Computed values

rhodium aluminum silicide (Rh₄AlSi₃) (space group R3) by DFT (r2SCAN) -> phonon energy below which half of the resistivity at 77 K lies 14 meV